WS2 in P63/mmc, +4.5% biaxial strain in the (0001) plane by SevenNet-0+D3(BJ) (machine-learned potential) → energy relative to the unstrained cell 57.17 meV/atom, mean in-plane stress, positive in tension 10.83 GPa
Hf3NbO8 in Amm2, orthorhombic, uniaxial [010] strain of -3%, laterally clamped by GGA-PBEsol (remark: doubtful) → energy relative to the unstrained cell 13.13 meV/atom
GaAlO3 in R3c, rhombohedral, +0.75% equibiaxial strain in (0001) by PET-OMat-S+D3(BJ) (machine-learned potential) → energy relative to the unstrained cell 1.546 meV/atom, mean in-plane stress, positive in tension 3.588 GPa
Cd2HgZnS4 in P3m1, -3% uniaxial strain along [11-20] by SevenNet-l3i5 (machine-learned potential) → energy relative to the unstrained cell 3.112 meV/atom, uniaxial stress, positive in tension -1.345 GPa
CdSnHg2Se4 in Pmmm, -4.5% biaxial strain in the (001) plane by GGA-PBEsol → energy relative to the unstrained cell 31.96 meV/atom, mean in-plane stress, positive in tension -4.879 GPa
wurtzite GaN in P6_3mc, hexagonal, +2% biaxial (0001) strain at constant perpendicular cell length by Stillinger-Weber (force field) → energy relative to the unstrained cell 13.85 meV/atom, mean in-plane stress, positive in tension 9.354 GPa
AlB5As6 in Pm, monoclinic, +3% biaxial (100) strain at constant perpendicular cell length by GFN1-xTB (tight binding) → energy relative to the unstrained cell 24.79 meV/atom, mean in-plane stress, positive in tension 8.537 GPa
Ga3P2As in P3m1, trigonal, +1.5% uniaxial strain parallel to [0001] by PET-OMat-S (machine-learned potential) → energy relative to the unstrained cell 2.100 meV/atom, uniaxial stress, positive in tension 2.047 GPa
BiScSeTe2, atomically thin sheet, εxx = +4.8%, other strain components zero, x ∥ shortest lattice vector by CHGNet 0.3.0 (machine-learned potential) → energy relative to the unstrained cell 4.837 meV/atom, uniaxial stress, positive in tension 1.088 N/m
Cs2AgInCl6 double perovskite in Fm-3m, cubic, +4.5% biaxial (001) strain at constant perpendicular cell length by PET-OMAD-S (machine-learned potential) → energy relative to the unstrained cell 19.09 meV/atom, mean in-plane stress, positive in tension 1.892 GPa
Pb2SSe in R-3m, rhombohedral, +1.5% equibiaxial strain in (0001) by PW91 → energy relative to the unstrained cell 2.830 meV/atom, mean in-plane stress, positive in tension 1.077 GPa
Al6P5N in P31m, +2.4% biaxial strain in the (0001) plane by GFN1-xTB (tight binding) → energy relative to the unstrained cell 10.63 meV/atom, mean in-plane stress, positive in tension 3.397 GPa
CaHfO2F2 in R3m, rhombohedral, -0.8% uniaxial strain parallel to [11-20] by PET-OMAD-S (machine-learned potential) → energy relative to the unstrained cell 0.366 meV/atom, uniaxial stress, positive in tension -1.220 GPa
K3TaNb2O9 in Cmmm, orthorhombic, -0.5% uniaxial strain parallel to [010] by GGA-PBEsol → energy relative to the unstrained cell 0.314 meV/atom, uniaxial stress, positive in tension -1.376 GPa
Al2GaP2As in P3m1, trigonal, +1% uniaxial strain parallel to [11-20] by GGA-PBE → energy relative to the unstrained cell 0.771 meV/atom, uniaxial stress, positive in tension 1.175 GPa
WMoS4 in P-6m2, hexagonal, +0.5% equibiaxial strain in (0001) by GGA-PBE (remark: doubtful: it includes the strain energy of another functional's geometry) → energy relative to the unstrained cell -2.962 meV/atom
Ga2Al2SnO8 in C2/m, monoclinic, +1% equibiaxial strain in (100) by r²SCAN → energy relative to the unstrained cell 2.413 meV/atom, mean in-plane stress, positive in tension 3.449 GPa
Zr7C3N4 in C2/m, monoclinic, +0.8% equibiaxial strain in (001) by MACE-MPA-0 (machine-learned potential) → energy relative to the unstrained cell 2.701 meV/atom, mean in-plane stress, positive in tension 4.255 GPa
cubic BaTiO3, +4.5% uniaxial strain parallel to [001] by PET-MAD-S 1.6 (machine-learned potential) → energy relative to the unstrained cell 17.26 meV/atom, uniaxial stress, positive in tension 9.186 GPa
sphalerite ZnTe, +3.6% equibiaxial strain in (001) by Stillinger-Weber (force field) → energy relative to the unstrained cell 16.45 meV/atom, mean in-plane stress, positive in tension 2.611 GPa
layered LiCoO2 in R-3m, rhombohedral, +1% equibiaxial strain in (0001) by MACE-MPA-0 (machine-learned potential) → energy relative to the unstrained cell 1.829 meV/atom, mean in-plane stress, positive in tension 3.341 GPa
InI, atomically thin sheet, -0.5% in-plane uniaxial strain perpendicular to the shortest lattice vector by GGA-PBE → energy relative to the unstrained cell 0.076 meV/atom, uniaxial stress, positive in tension -0.039 N/m
InGa2As2Sb in I-4m2, tetragonal, under +1.2% shear between [110] and [001] by PET-OMat-S (machine-learned potential) → energy relative to the unstrained cell 0.447 meV/atom, shear stress 0.436 GPa
HfPtS2Te2, atomically thin sheet, uniaxial strain εxx = +1.5%, x ∥ shortest lattice vector by GGA-PBE → energy relative to the unstrained cell 1.622 meV/atom, uniaxial stress, positive in tension 0.843 N/m
rhombohedral Sb in R-3m, +0.75% uniaxial strain along [0001] by GGA-PBE → energy relative to the unstrained cell 0.145 meV/atom, uniaxial stress, positive in tension 0.216 GPa
GaAlBi2 in P3m1, trigonal, -2.4% uniaxial strain parallel to [0001] by GGA-PBE → energy relative to the unstrained cell 4.483 meV/atom, uniaxial stress, positive in tension -1.741 GPa
Hf4AlN3 in P63/mmc, +1% biaxial strain in the (0001) plane by PET-OMAD-S (machine-learned potential) → energy relative to the unstrained cell 2.711 meV/atom, mean in-plane stress, positive in tension 3.203 GPa
CuAu-ordered AlGaAs2 in P-4m2, tetragonal, +0.5% uniaxial strain parallel to [100] by PET-OMAD-S+D3(BJ) (machine-learned potential) → energy relative to the unstrained cell 0.174 meV/atom, uniaxial stress, positive in tension 0.498 GPa
Ge3Si7 in Imm2, +1.6% biaxial strain in the (001) plane by GFN1-xTB (tight binding) → energy relative to the unstrained cell 4.257 meV/atom, mean in-plane stress, positive in tension 1.847 GPa
TaVN2 in P-6m2, hexagonal, +2.4% equibiaxial strain in (10-10) by PET-MAD-S 1.6 (machine-learned potential) → energy relative to the unstrained cell 24.67 meV/atom, mean in-plane stress, positive in tension 16.65 GPa
Ta3Nb3Br16 in Cm, monoclinic, +1% biaxial (001) strain at constant perpendicular cell length by PBE+D3(BJ) → energy relative to the unstrained cell 1.800 meV/atom, mean in-plane stress, positive in tension 1.240 GPa
CdNi2O4 in Fd-3m, cubic, +1.5% biaxial (110) strain at constant perpendicular cell length by SevenNet-0 (machine-learned potential) → energy relative to the unstrained cell 2.422 meV/atom, mean in-plane stress, positive in tension 3.871 GPa